At the scalar-relativistic r2SCAN level, an isolated pair of neutral Co and Au atoms (lowest electronic state found, the interaction energy over the bare nuclei's repulsion) (remark: not checked against measurements; r2SCAN's free Co atom has a configuration that isn't the lowest in CCSD(T)) shows a screening function of the repulsive pair potential at 1.6 Å of 0.000452, a screening function of the repulsive pair potential at 1.8 Å of 9.08e-05, a screening function of the repulsive pair potential at 2 Å of -8.83e-05 and a screening function of the repulsive pair potential at 2.2 Å of -0.000167.
According to scalar-relativistic r2SCAN, the isolated neutral K–Cu diatomic system (lowest electronic state found, the interaction energy over the bare nuclei's repulsion) (remark: not checked against measurements) has a screening function of the repulsive pair potential at 1.8 Å of 0.000271, a screening function of the repulsive pair potential at 2 Å of -5.94e-05 and a screening function of the repulsive pair potential at 2.2 Å of -0.000279.
According to scalar-relativistic r2SCAN, an isolated pair of neutral Se and Br atoms (lowest electronic state found, the interaction energy over the bare nuclei's repulsion) (remark: not checked against measurements) has a screening function of the repulsive pair potential at 2.2 Å of -0.000331.
At the scalar-relativistic r2SCAN level, the isolated neutral Y–In diatomic system (lowest electronic state found, the interaction energy over the bare nuclei's repulsion) (remark: not checked against measurements) shows a screening function of the repulsive pair potential at 1.3 Å of 0.00321, a screening function of the repulsive pair potential at 1.4 Å of 0.00238, a screening function of the repulsive pair potential at 1.5 Å of 0.00176, a screening function of the repulsive pair potential at 1.6 Å of 0.00129, a screening function of the repulsive pair potential at 1.8 Å of 0.000678 and a screening function of the repulsive pair potential at 2 Å of 0.000323.
At the scalar-relativistic r2SCAN level, the isolated neutral Y–Pb diatomic system (lowest electronic state found, the interaction energy over the bare nuclei's repulsion) (remark: not checked against measurements; lacks spin-orbit coupling, which matters here) shows a screening function of the repulsive pair potential at 1.8 Å of 0.000476, a screening function of the repulsive pair potential at 2 Å of 0.000203, a screening function of the repulsive pair potential at 2.2 Å of 5.08e-05, a screening function of the repulsive pair potential at 2.4 Å of -3.19e-05 and a screening function of the repulsive pair potential at 2.6 Å of -8.56e-05.
At the scalar-relativistic r2SCAN level, the isolated neutral Sc–Nb diatomic system (lowest electronic state found, the interaction energy over the bare nuclei's repulsion) (remark: not checked against measurements) shows a screening function of the repulsive pair potential at 0.25 Å of 0.183, a screening function of the repulsive pair potential at 0.3 Å of 0.145, a screening function of the repulsive pair potential at 0.35 Å of 0.116, a screening function of the repulsive pair potential at 0.4 Å of 0.0917, a screening function of the repulsive pair potential at 0.45 Å of 0.0738 and a screening function of the repulsive pair potential at 0.5 Å of 0.0604.
According to scalar-relativistic r2SCAN, the isolated neutral Mg–Se diatomic system (lowest electronic state found, the interaction energy over the bare nuclei's repulsion) (remark: not checked against measurements) has a screening function of the repulsive pair potential at 1.8 Å of 0.000110, a screening function of the repulsive pair potential at 2 Å of -0.000525 and a screening function of the repulsive pair potential at 2.2 Å of -0.000783.
At the scalar-relativistic r2SCAN level, the In + In system (two neutral atoms in free space) (lowest electronic state found, the interaction energy over the bare nuclei's repulsion) (remark: not checked against measurements) shows a screening function of the repulsive pair potential at 0.35 Å of 0.0917, a screening function of the repulsive pair potential at 0.4 Å of 0.0726, a screening function of the repulsive pair potential at 0.45 Å of 0.0593, a screening function of the repulsive pair potential at 0.5 Å of 0.0491, a screening function of the repulsive pair potential at 0.6 Å of 0.0336 and a screening function of the repulsive pair potential at 0.7 Å of 0.0226.